Computed values

crystal; symmetry; theory; result
Mo₂Ir₃Zn; P4/mmm; r2SCAN; "nearest-neighbour Ir–Zn distance 2.66 angstrom; nearest-neighbour Mo–Ir distance 2.68 angstrom"
NaMn6(P3O10)(P2O7)2; P21/m; r²SCAN+U; "nearest-neighbour P–O distance 1.50 angstrom; nearest-neighbour Mn–O distance 2.09 angstrom; nearest-neighbour Na–O distance 2.35 angstrom"
C₁₄H₁₅IO₄S; P-1; r²SCAN+rVV10; "nearest-neighbour C–H distance 1.08 angstrom; nearest-neighbour C–O distance 1.21 angstrom; shortest C–C distance 1.36 angstrom; nearest-neighbour O–S distance 1.50 angstrom; nearest-neighbour C–I distance 2.11 angstrom"
Cs₃Sr₂CeSe₆; C2/m; r²SCAN+rVV10; "nearest-neighbour Ce–Se distance 2.87 angstrom; nearest-neighbour Sr–Se distance 3.10 angstrom; nearest-neighbour Cs–Se distance 3.57 angstrom"
SrMgRhZn₂; P4/mmm; r2SCAN; "nearest-neighbour Mg–Rh distance 2.42 angstrom; nearest-neighbour Rh–Zn distance 2.43 angstrom; nearest-neighbour Sr–Zn distance 3.43 angstrom"
Co₂PdPt₉; P4/mmm; r2SCAN; "nearest-neighbour Co–Pt distance 2.70 angstrom; shortest Pt–Pt distance 2.73 angstrom; nearest-neighbour Pd–Pt distance 2.75 angstrom"
CaNiO(AsO₄); P2₁2₁2₁; r²SCAN+U; "nearest-neighbour As–O distance 1.68 angstrom; nearest-neighbour Ni–O distance 1.83 angstrom; nearest-neighbour Ca–O distance 2.29 angstrom"
Ba₃Lu₂O₅F₂; I4/mmm; r2SCAN; "nearest-neighbour Lu–O distance 2.10 angstrom; nearest-neighbour Lu–F distance 2.45 angstrom; nearest-neighbour Ba–O distance 2.68 angstrom"
Hf₂RhPt; Cmcm; r2SCAN; "nearest-neighbour Hf–Pt distance 2.72 angstrom; nearest-neighbour Hf–Rh distance 2.75 angstrom"
Zr₅MoRh₄; P4/mmm; r2SCAN; "nearest-neighbour Zr–Rh distance 2.80 angstrom; nearest-neighbour Zr–Mo distance 2.85 angstrom"
Y₂Mn₃Al; R-3m; r2SCAN; "shortest Mn–Mn distance 2.78 angstrom; nearest-neighbour Mn–Al distance 2.79 angstrom; nearest-neighbour Y–Al distance 3.26 angstrom"
Gd₂(C₃H₂O₆)₃·6H₂O; R32; r²SCAN+rVV10; "nearest-neighbour H–O distance 0.97 angstrom; nearest-neighbour C–O distance 1.25 angstrom; nearest-neighbour Gd–O distance 2.36 angstrom"
Y₂InTe₄; C2/m; r²SCAN+rVV10; "nearest-neighbour Y–Te distance 3.03 angstrom; nearest-neighbour In–Te distance 3.10 angstrom"
SnTa₃Se₆; P6₃/mcm; r2SCAN; "nearest-neighbour Ta–Se distance 2.59 angstrom; nearest-neighbour Sn–Se distance 2.95 angstrom"
FePd₂Ag; R-3m; r2SCAN; "nearest-neighbour Fe–Pd distance 2.61 angstrom; shortest Ag–Ag distance 2.79 angstrom"
Pd3AgAu12; P4/mmm; r2SCAN; "shortest Au–Au distance 2.87 angstrom; nearest-neighbour Pd–Au distance 2.87 angstrom; nearest-neighbour Ag–Au distance 2.89 angstrom"